crystal, symmetry, functional, result
orthorhombic PbRb4P2Se8, #72, r2SCAN+rVV10 shifted to the HSE06 gap, n(0) 2.33; ε_inf 5.42; optical constant n at 589 nm 2.50; optical anisotropy Δn in the long-wavelength limit 0.103; birefringence (λ = 589 nm) 0.171; direct absorption edge (α = 1 μm⁻¹) 2.81 eV
YPd8Ga4, I4/mmm, r2SCAN meta-GGA, yttrium 4d occupation number per atom 1.8; centre of gravity of the occupied Y 4d states with respect to the Fermi energy -3.05 eV; palladium 4d occupation number per atom 9.3; centre of gravity of the occupied Pd 4d states with respect to the Fermi energy -3.16 eV; gallium 4s occupation number per atom 1.0; centre of gravity of the occupied Ga 4s states with respect to the Fermi energy -7.54 eV
triclinic C5H9NO5Rh, #2, r2SCAN + SOC, valence-band spin splitting Δ_v 0.00 meV; VB spin-splitting coefficient α 0.00 eV Å; conduction band spin-splitting energy 0.00 meV; conduction-band spin-splitting constant α 0.00 eV Å
tetragonal UGeS, #129, r2SCAN meta-GGA, uranium 6d occupation number per atom 2.5; uranium 5f occupation number per atom 2.9; centre of gravity of the occupied U 5f states with respect to the Fermi energy -0.59 eV; germanium 4s occupation number per atom 1.3; centre of gravity of the occupied Ge 4s states with respect to the Fermi energy -7.95 eV; germanium 4p occupation number per atom 2.6
orthorhombic SnBa2GeTe5, #36, r2SCAN+rVV10, centre of gravity of the occupied Ge 4s states with respect to the Fermi energy -9.10 eV; germanium 4p occupation number per atom 2.4; tellurium 5s occupation number per atom 1.8; centre of gravity of the occupied Te 5s states with respect to the Fermi energy -10.77 eV; tellurium 5p occupation number per atom 4.7; centre of gravity of the occupied Te 5p states with respect to the Fermi energy -2.16 eV
trigonal AgRhCs2H6, #164, r2SCAN meta-GGA, r²SCAN bandgap excluding SOC 3.03 eV
orthorhombic Pt6NiGe, #69, r2SCAN meta-GGA, Ni–Pt nearest-neighbor distance 2.61 Å; Pt–Ge nearest-neighbor distance 2.61 Å; distance between nearest platinum atoms 2.73 Å
orthorhombic CrMoP2, #44, r2SCAN meta-GGA, atomic volume 13.8 A^3/atom
orthorhombic Li8Sb2S, #71, r2SCAN meta-GGA, antimony 5s occupation number per atom 1.6; DOS-weighted average of E − E_VBM over occupied Sb 5s states -8.59 eV; antimony 5p occupation number per atom 4.9; DOS-weighted average of E − E_VBM over occupied Sb 5p states -1.64 eV; sulfur 3p occupation number per atom 5.4; DOS-weighted average of E − E_VBM over occupied S 3p states -3.47 eV
V4Mn5Ga, P4/mmm, r2SCAN meta-GGA, incompressibility 95 GPa
triclinic Pt2Pd6V3, #2, r2SCAN meta-GGA, N(E_F) 0.87 per eV per atom
rhombohedral CaBa4H10, #166, r2SCAN meta-GGA, electric field gradient V_zz at Ca -1.95 ×10²¹ V/m²; asymmetry parameter of the electric field gradient at Ca 0.00; absolute value of the nuclear quadrupole coupling constant of calcium 1.92 MHz; highest NQR transition frequency for Ca 0.412 MHz
Sr2Zn5Ga, Cmcm, r2SCAN meta-GGA, bare plasma frequency ω_pl 3.40 eV; root-mean-square Fermi velocity 4.15 ×10⁵ m/s; ρλ 19.2 ×10⁻¹⁶ Ω m²; lowest Drude plasma frequency 2.66 eV; largest principal plasma frequency 3.97 eV; ρλ product along the best axis 14.1 ×10⁻¹⁶ Ω m²
cubic Sc2LaO4, #227, r2SCAN meta-GGA, shear elastic modulus 41.5 GPa; tensile modulus 114 GPa; lateral contraction ratio ν 0.37; ρ_calc 4.86 g/cm^3; bulk modulus of elasticity 147 GPa; universal anisotropy index A^U 1.8
monoclinic AuLa4PS2, #10, r2SCAN+rVV10, incompressibility 77 GPa
trigonal NpGaYO6, #163, HSE06 hybrid DFT, "computed smallest direct band-gap energy E_g,dir 3.78 eV"